| formula | case | functional | remark | Bader charge on the adsorbate (net) [e] | ΔΦ_ads [eV] | wavenumber of the stiffest harmonic adsorbate mode [cm⁻¹] |
|---|---|---|---|---|---|---|
| RhF on Rh(111) with 6.0 preadsorbed N atoms per nm² | 1.01 nm² surface supercell | rev-vdW-DF2 | the layer has a lower arrangement that the search missed | 0.39 | 0.55 | 580 |